Computed values

Compound  Symmetry  System  Method  Result  experiment
MoTa2SnSe8  P2/m  -  r²SCAN+rVV10  mass per unit volume 7.252 g/cm^3; mean NN distance 2.568 Å; unit-cell edge length a 8.644 Å; lattice parameter b 3.560 Å; cell length c 8.995 Å; β (conventional cell) 91.49 deg  -
CdZr3O  Cmcm  -  DFT (r2SCAN)  mass per unit volume 7.327 g/cm^3; mean NN distance 2.421 Å; unit-cell edge length a 3.381 Å; lattice parameter b 11.61 Å; cell length c 9.285 Å; mean bond length between the Cd site and its 11 nearest neighbours 3.101 Å  -
Al2PAs  P1  -  hybrid DFT (HSE06)  mass per unit volume 3.070 g/cm^3; mean NN distance 2.391 Å; unit-cell edge length a 6.823 Å; lattice parameter b 6.824 Å; cell length c 7.880 Å  -
SnHgZn2Te2Se2  P1  -  hybrid DFT (HSE06)  mass per unit volume 6.051 g/cm^3; mean NN distance 2.601 Å; unit-cell edge length a 5.806 Å; lattice parameter b 6.474 Å; cell length c 7.312 Å; mean bond length between the Sn site and its 4 nearest neighbours 2.948 Å  -
CdSbO2Cl  C2/m  -  hybrid DFT (HSE06)  mass per unit volume 5.445 g/cm^3; mean NN distance 2.176 Å; unit-cell edge length a 12.03 Å; lattice parameter b 3.483 Å; cell length c 8.823 Å; β (conventional cell) 95.81 deg  -
Y3CoZn2  P4/mmm  -  DFT (r2SCAN)  mass per unit volume 5.847 g/cm^3; mean NN distance 3.019 Å; unit-cell edge length a 3.496 Å; cell length c 10.60 Å; mean bond length between the Co site and its 8 nearest neighbours 2.968 Å  -
Fe7Ir3PdNi3  P4mm  -  DFT (PBEsol)  mass per unit volume 12.38 g/cm^3; mean NN distance 2.527 Å; unit-cell edge length a 2.598 Å; cell length c 24.83 Å; mean bond length between the Ir site and its 12 nearest neighbours 2.595 Å  -
ScN  P42/mnm  -  DFT (r2SCAN)  mass per unit volume 3.280 g/cm^3; mean NN distance 2.098 Å; unit-cell edge length a 5.767 Å; cell length c 3.590 Å; mean bond length between the Sc site and its 4 nearest neighbours 2.107 Å  ScN (cubic, Fm-3m): density 4.21 g/cm³ (theoretical (fully dense) density)
TaRuCoGa  P-43m  -  DFT (PBEsol)  mass per unit volume 12.57 g/cm^3; mean NN distance 2.566 Å; unit-cell edge length a 6.009 Å  -
Rb2HgF6  Fm-3m  -0.8% uniaxial strain along [001]  DFT (r2SCAN)  mass per unit volume 5.044 g/cm^3; mean NN distance 2.302 Å; shortest Hg–X distance (X in the first shell) 2.076 Å; longest center-to-vertex distance in the Hg coordination polyhedron 2.102 Å; average lateral strain 0.460 %  -
Ba2Ag3Se2P2  I4/mmm  -  DFT (r2SCAN)  mass per unit volume 5.854 g/cm^3; mean NN distance 2.768 Å; unit-cell edge length a 4.677 Å; cell length c 21.22 Å; mean bond length between the P site and its 2 nearest neighbours 2.339 Å  -
GaVSe4  P1  -  DFT (PBEsol)  mass per unit volume 5.990 g/cm^3; mean NN distance 2.429 Å; unit-cell edge length a 8.289 Å; lattice parameter b 8.304 Å; cell length c 8.837 Å  -
GdNiGa4Ge2  R-3m  -  DFT (PBEsol)  mass per unit volume 7.253 g/cm^3; mean NN distance 2.513 Å; unit-cell edge length a 4.066 Å; cell length c 30.71 Å; average distance from the Ga site to its first coordination shell 2.639 Å  -
UCuAs2  P4/nmm  -  DFT (PBEsol)  mass per unit volume 10.54 g/cm^3; mean NN distance 2.667 Å; unit-cell edge length a 3.905 Å; cell length c 9.324 Å; mean bond length between the Cu site and its 4 nearest neighbours 2.501 Å  density 10.04 g/cm³ (tetragonal)
InAl2BSb4  P-4m2  -  DFT (r2SCAN)  mass per unit volume 4.968 g/cm^3; mean NN distance 2.585 Å; unit-cell edge length a 4.243 Å; cell length c 12.38 Å; mean bond length between the Al site and its 4 nearest neighbours 2.648 Å  -
Ni4Sn3Sb  Cm  -  DFT (r2SCAN)  mass per unit volume 8.706 g/cm^3; mean NN distance 2.553 Å  -